Calculated properties

Task: estimate the ωB97X-D3(BJ) result for gaseous Fe(C4H6)(CO)2⁻ (doublet, anion of: (butadiene)dicarbonyliron).
Answer: shortest Fe-C distance (center to ligand) 1.745 Å, longest Fe-C distance (center to ligand) 2.125 Å, C-Fe-C angle 97 degrees, smallest C-Fe-C4H6 angle 124 degrees and largest C-Fe-C4H6 angle 139 degrees

Q: What does scalar-relativistic ωB97M-V give for an isolated system of one neutral lithium atom and one neutral gallium atom (lowest-energy state found, with respect to the isolated atoms) (remark: not checked against measurements)?
A: The interaction energy (0.3 Å apart) is 771.1 eV, the interaction energy (0.35 Å apart) is 531.5 eV, the interaction energy (0.4 Å apart) is 383.3 eV, the interaction energy (0.45 Å apart) is 285.5 eV, the interaction energy (0.5 Å apart) is 216.7 eV and the interaction energy (0.6 Å apart) is 127.2 eV.

Q: What does ωB97M-V//ωB97X-D3(BJ) give for the gas-phase DI channel e⁻ + MoCl₄ → 2e⁻ + MoCl₃⁺ + Cl (remark: not checked against measurements)?
A: The thermochemical threshold energy at 0 K is 12.41 eV.

Task: estimate the r2SCAN result for an additional N atom in a-Ta₄N₅ (in one cell, at the most stable site, with nearby atoms Ta 2.11, Ta 2.15, Ta 2.17, Ta 2.19, Ta 2.32 Å away) (remark: a most stable site has a host atom moved to another place, and a lower one may have been missed; a learned potential made the glass).
Answer: vibrational frequency of N in the fixed host (lowest of three modes) 370 cm⁻¹, vibrational frequency of N in the fixed host (middle of three modes) 563 cm⁻¹ and vibrational frequency of N in the fixed host (highest of three modes) 636 cm⁻¹

Q: What does transition-state theory with Eckart tunneling on ωB97M-V//ωB97X-D3(BJ) give for the formation of Ru(C₂H₅)(dmbd)I(CO)₂ by gas-phase oxidative addition of CH₃CH₂I to Ru(dmbd)(CO)₂ (dmbd: 2,3-dimethylbutadiene) (remark: this method missed its lab check on rates; may be far slower at low pressure; backside and radical paths weren't searched)?
A: The log10 of the rate constant in cm³ molecule⁻¹ s⁻¹ (100 °C, high-pressure limit) is -24.3, the log10 of the rate constant in cm³ molecule⁻¹ s⁻¹ (200 °C, high-pressure limit) is -22.6, the log10 of the rate constant in cm³ molecule⁻¹ s⁻¹ (300 °C, high-pressure limit) is -21.4 and the log10 of the rate constant in cm³ molecule⁻¹ s⁻¹ (400 °C, high-pressure limit) is -20.6.

Q: What does HSE06 give for Tc replacing Ga in monoclinic IGZO [P2/m, monoclinic] (Ga and Zn ordered in rows, charge +3, spin 1/2, about Cs symmetry, nucleus: Ga with 5 O at 1.84 to 2.09 Å, 3.44 Å from the atom with the most spin, mean of 2 alike) (remark: the isotropic part lacks core polarization)?
A: The isotropic ⁶⁹Ga hyperfine coupling a is 6.02 MHz and the axial ⁶⁹Ga hyperfine coupling b (A∥ = a + 2b) is 0.57 MHz.

Task: estimate the PBEsol result for Al/Ta co-doped tetragonal HfO₂ (P42/nmc) with 6.25% Al and 6.25% Ta on the cation sites (polar-phase (001) in-plane lattice, ε∥ = +2%, this phase in its lowest-energy epitaxial orientation, single quasirandom Hf₂₈Al₂Ta₂O₆₄ supercell) (remark: the same calculation in r2SCAN+rVV10 missed its lab check; the tetragonal cell is distorted, and is tetragonal only on average).
Answer: mean static permittivity (at fixed strain) 33.9, static permittivity normal to the film (at fixed strain, with its fourfold axis in the film's plane) 36.2, lowest principal static permittivity (at fixed strain) 18.1, middle principal static permittivity (at fixed strain) 34.2 and highest principal static permittivity (at fixed strain) 49.4

Q: What does PBEsol give for a 2-atom cobalt cluster adsorbed on θ-TaN(0001) whose next N sites are all filled by NH (remark: an idealized termination; the same calculation in r2SCAN+rVV10 missed its lab check; reactions weren't searched for, so a lower one may exist)?
A: The energy of a form that breaks surface bonds, relative to the lowest intact form is -1.80 eV.

Q: What does a mean-field microkinetic model on optB88-vdW//rev-vdW-DF2 (worse than guessing on published processes) give for three-step thermal ALD of TiSi₂ on silicon-terminated C54-phase TiSi₂(111) with TiF₄, SiCl₄ and H₂ pulsed in that order (doses: 10 Pa for 2 s then 100 Pa for 10 s then 100 Pa for 10 s, with 5 s purges) (remark: this model missed its lab check; some by-products' volatility is assumed; saturation is unsure, as dense layers rebuild the surface; no growth of TiSi2, with solid TiCl3 favoured; that may be false, as this functional puts deposition too far uphill)?
A: The net Si growth per cycle (100 °C) is -0.074 atoms/nm² and the net Ti growth per cycle (100 °C) is -0.037 atoms/nm².

Task: estimate the PBEsol result for polar orthorhombic (Pca21) HfO₂ with Ba on 6.25% of the cation sites and compensating vacancies on 3.12% of the O sites (0 GPa, Hf₃₀Ba₂O₆₂ quasirandom supercell, single configuration) (remark: not checked against measurements).
Answer: lattice constant a 5.273 Å, lattice constant b 5.016 Å and lattice constant c 5.102 Å

Q: What does binary-encounter-Bethe (BEB) theory on Hartree-Fock orbitals with an ωB97M-V threshold give for gaseous ScCl3(NHMe2) (name: trichloro(dimethylamine)scandium) (remark: not checked against measurements; Hartree-Fock's electronic state may differ from DFT's)?
A: The electron-impact ionization rate coefficient (Maxwellian electrons, kT = 2 eV) is 3e-16 m³/s, the electron-impact ionization rate coefficient (Maxwellian electrons, kT = 3 eV) is 3.1e-15 m³/s, the electron-impact ionization rate coefficient (Maxwellian electrons, kT = 5 eV) is 2.3e-14 m³/s and the electron-impact ionization rate coefficient (Maxwellian electrons, kT = 10 eV) is 1.3e-13 m³/s.

Q: What does r2SCAN give for an O vacancy with added 2 H near the interface of amorphous Al2O3 on bixbyite In2O3(001) (1.2 Å into the amorphous Al2O3 from interface 1) (remark: one site in one model; a lower structure may be missing; not checked against measurements)?
A: The binding energy (positive if bound) relative to 2 free H atoms (charge +2 before and after) is 4.78 eV.

Task: estimate the HSE06 result for an O vacancy with added 2 H near the interface of amorphous Al2O3 on amorphous SiO2 (0.6 Å into the amorphous Al2O3 from interface 1) (remark: one site in one model; not checked against measurements).
Answer: binding energy (positive if bound) relative to 2 free H atoms (charge 0 before and after) 4.91 eV and binding energy (positive if bound) relative to 2 free H atoms (Fermi level at the CBM of amorphous Al2O3) 4.91 eV

Q: What does r2SCAN+rVV10 give for a free-standing (111) film of 5 cation layers cut from cubic P-43m HfO2 (at -4.5% biaxial strain, bare, held to its symmetry) (remark: not checked against measurements; keeps its phase only while its symmetry is held)?
A: The mean bond length of O bound to 3 cations (at the polarization's negative face) is 2.16 Å, the mean Bader charge of O bound to 3 cations (at the polarization's negative face) is -1.34 e, the mean bond length of O bound to 4 cations (at the polarization's negative face) is 2.19 Å and the mean Bader charge of O bound to 4 cations (at the polarization's negative face) is -1.34 e.

Q: What does r2SCAN give for ruthenium monoaluminide [No. 221] (constant hydrostatic P = −2 GPa, tension ∥ [100], other σij relaxed, σ and ε referenced to the state under P alone)?
A: The transverse strain (along [010], at 15% tensile strain) is -3.9 %, the transverse strain (along [010], at 16.4% tensile strain) is -4.3 %, the transverse strain (along [010], at 17.5% tensile strain) is -4.7 %, the transverse strain (along [010], at 18.1% tensile strain) is -4.9 %, the transverse strain (along [010], at 18.8% tensile strain) is -5.2 % and the transverse strain (along [010], at 20% tensile strain) is -5.7 %.

Task: estimate the LC-ωPBE-D3(BJ)/SMD//B3LYP-D4 result for the Si(GeH₃)₂(OH)-SiH₃ + HF reaction in water (Si-Si cleavage, SiGe cluster model) (3 additional explicit water molecules, 1 M etchant, associative mechanism) (remark: this method missed its lab check).
Answer: Gibbs energy of the reactant complex relative to the separated reactants (25 °C) 17.9 kJ/mol, Gibbs energy of the first transition state relative to the separated reactants (Si-F forms and 2 H transfers, 25 °C) 65.4 kJ/mol, Gibbs energy of the intermediate relative to the separated reactants (adduct, 25 °C) 65.1 kJ/mol, Gibbs energy of the second transition state relative to the separated reactants (Si-Si breaks and 2 H transfers, 25 °C) 111.8 kJ/mol and Gibbs energy of the product complex relative to the separated reactants (25 °C) -75.4 kJ/mol

Task: estimate the G₀W₀@r2SCAN + r2SCAN relaxation energies result for an interstitial Ag atom (Agᵢ) in B-tantalum(V) oxide [No. 15] (remark: a lower state may be missing; less sure for a partly filled d or f shell; an unsure finite-size correction; the carriers may be the host's own; a charge may not be stable; the host's gap is unsure; not converged with the cell's size; not checked against measurements).
Answer: transition level above valence band (+5/+4) 0.21 eV

Q: What does harmonic transition-state theory on RPBE//rev-vdW-DF2 give for the reaction acac* → CH3C(O)CHC(CH2)O* + H* on Sc/Si-terminated ScSi(010) (axes c < a < b) (acac: acetylacetonate) (remark: the program warned about an electronic state)?
A: The log10 of the forward rate constant in s⁻¹ (200 °C) is 6.8, the log10 of the forward rate constant in s⁻¹ (300 °C) is 7.8, the log10 of the forward rate constant in s⁻¹ (400 °C) is 8.6 and the log10 of the backward rate constant in s⁻¹ (300 °C, per site at unit coverages) is 2.0.

Q: What does r2SCAN+rVV10 on rescaled r2SCAN geometries give for an interstitial H atom (Hᵢ) in niobium subnitride [No. 162] (1 bar H₂ atmosphere, in the absence of compound formation) (remark: not checked against measurements)?
A: The log10 of the solubility in H atoms per host atom (100 °C) is -2.1, the log10 of the solubility in H atoms per host atom (400 °C) is -2.9 and the log10 of the solubility in H atoms per host atom (800 °C) is -3.2.

Q: What does LDA on r2SCAN+rVV10 geometries give for a free-standing (011) slab of antipolar orthorhombic (Pbca) ZrO₂ with 12 cation layers (hkl relative to a 10.1 Å × 5.3 Å × 5.1 Å cell, unpassivated) (remark: not checked against measurements)?
A: The surface energy (mean of both faces) is 1.89 J/m2, the energy relative to the bulk monoclinic (P21/c) phase is 389.0 meV per cation, the energy of the crystal that it was cut from relative to the bulk monoclinic (P21/c) phase is 26.4 meV per cation and the magnitude of the difference between its faces' vacuum levels is 0.01 eV.

Q: What does HSE06 ΔSCF on r2SCAN+rVV10 geometries give for an N atom (in C2H6N; bonded to 2 C, and to Si of the surface) of reacted Sn(NMe2)4 (split into C6H18N3Sn (on Si) and C2H6N (on Si)) on adsorbate-free Si(100) with buckled Si-Si dimers in a p(2×2) arrangement (adsorption density 0.85 nm⁻²) (remark: not checked against measurements; other products may be lower)?
A: The core-level N 1s binding-energy shift (relative to N bonded to 2 C and Sn in gaseous Sn(NMe2)4) is 0.06 eV.

Q: What does RPBE ΔSCF on r2SCAN+rVV10 geometries give for a surface Ti atom (bonded to 5 N, and to C of the adsorbate; 0.1 Å below the adsorbate-free surface's top heavy atom; one of 2 alike) beside intact adsorbed CoCp(CO)2 on bare TiN(100) surface (adsorption density 0.86 nm⁻²) (remark: its lab check passed, but had no case like this; partly dissociated, with a bond stretched by over 18%; its calibration, in a metal, may not carry over)?
A: The core-level Ti 2p3/2 binding energy (from the Fermi level, calibrated to one measured line) is 454.84 eV.

Q: What does ωB97M-V//ωB97X-D3(BJ) give for the reactant-side complex (MoCl₅ + HOSiH₂OSiH₂OH → Mo(OSiH₂OSiH₂OH)Cl₄ + HCl, gas phase) (doublet; second reactant: a molecular model of a pair of neighbouring silanols; surface modeled: silica) (remark: not checked against measurements)?
A: The enthalpy at 298 K relative to the separated reactants is -70.3 kJ/mol.

Q: What does r2SCAN give for an O atom (bonded to 1 Ga and 2 Zn; 2.52 Å from the defect) at an O vacancy holding two H (charge +2; as one H on metal and a hydroxyl; the missing O was bonded to 2 Ga and 1 Zn; nearest metals Ga at 1.7 Å, Ga at 2.1 Å, Zn at 2.2 Å, Zn at 3.3 Å and Zn at 3.5 Å) in amorphous oxide of Ga and Zn in the atomic ratio 1:1 (remark: not checked against measurements; a learned potential made the glass; without the cell's charged background, about 0.2 eV higher per unit of positive charge; with the core hole its sign may differ)?
A: The initial-state O 1s binding-energy shift (relative to its element's mean in the defect-free film) is -0.20 eV and the initial-state O 1s binding-energy shift (relative to the same atom without the defect) is 0.08 eV.

Q: What does HSE06 ΔSCF on r2SCAN+rVV10 geometries give for a C atom (bonded to 3 H and C; C-C 1.52 Å; one of 3 alike) of gaseous (tert-butylimido)tris(ethylmethylamido)tantalum (Ta(NtBu)(NEtMe)3) (molecule in isolation) (remark: its lab check passed, but lacked some of these elements)?
A: The core-level C 1s binding energy (from the vacuum level, calibrated to one measured line) is 290.08 eV and the core-level C 1s binding-energy shift (relative to C bonded to 4 H in gaseous CH4) is -0.76 eV.

Q: What does LAK with a full core hole on r2SCAN geometries give for an O atom (neighbours Ga at 1.86 Å (which has 4 O), Ga at 1.87 Å (4 O), Zn at 1.89 Å (4 O)) in amorphous In-Ga-Zn-O (In:Ga:Zn = 1:1:4) (defect-free quenched configuration #3, spectral broadening 1 eV, measured ZnO peak used as the energy calibration standard) (remark: such values missed their lab check; a learned potential made the glass)?
A: The onset of the O K-edge absorption (where the cross-section reaches 0.25 Mb) is 532.81 eV, the centroid of the O K-edge absorption (over 528 to 548 eV) is 538.69 eV, the peak energy of the O K-edge absorption (1st of 2 peaks) is 535.5 eV and the peak energy of the O K-edge absorption (2nd of 2 peaks) is 545.9 eV.

Q: What does PBEsol give for B-doped wurtzite AlN with B on 8.33% of cation sites ((0001) film, εxx = εyy = -1%, single SQS cell (Al₄₄B₄N₄₈)) (remark: not checked against measurements)?
A: The static permittivity perpendicular to c (at fixed strain) is 8.39 and the static permittivity along c (at fixed strain) is 10.01.

Task: estimate the scalar-relativistic LDA result for an isolated pair of neutral Ge and Au atoms (lowest electronic state found, relative to the separate atoms) (remark: not checked against measurements).
Answer: interaction energy (0.35 Å apart) 8697.1 eV, interaction energy (0.4 Å apart) 5960.9 eV, interaction energy (0.45 Å apart) 4209.0 eV, interaction energy (0.5 Å apart) 3012.0 eV, interaction energy (0.6 Å apart) 1577.2 eV and interaction energy (0.7 Å apart) 881.1 eV

Q: What does r2SCAN+rVV10 give for rocksalt-structured GaN with substitutional Er at a cation fraction of 41.7% (0 GPa, Ga₂₈Er₂₀N₄₈ quasirandom supercell, single configuration) (remark: not checked against measurements)?
A: The lattice constant a is 4.569 Å.

Q: What does r2SCAN+rVV10//rev-vdW-DF2 give for the reaction CoCl* → Co* + Cl* on Co/Si-terminated CoSi(100) (remark: the same calculation in rev-vdW-DF2 missed its lab check; the energy of spin polarization is rev-vdW-DF2's; the slab's lower magnetic state isn't used)?
A: The activation barrier from the adsorbed reactant is 0.92 eV.

Q: What does RPBE//rev-vdW-DF2 give for scission of surface-bound CCHCCHC into surface-bound CCHC and CHC on Ni(111)?
A: The activation barrier from the adsorbed reactant is 1.53 eV.

Q: What does r2SCAN give for a Ga atom (bonded to 5 O; 1.98 Å from the defect) at an O vacancy (charge +2; the missing O was bonded to 3 Ga; nearest metals Ga at 2.0 Å, Ga at 2.1 Å, Ga at 2.5 Å, In at 3.0 Å and Ga at 3.3 Å) in amorphous oxide of In and Ga in the atomic ratio 1:5 (remark: not checked against measurements; a learned potential made the glass; without the cell's charged background, about 0.2 eV higher per unit of positive charge; with the core hole its sign may differ)?
A: The initial-state Ga 1s binding-energy shift (relative to its element's mean in the defect-free film) is 0.76 eV and the initial-state Ga 1s binding-energy shift (relative to the same atom without the defect) is 0.28 eV.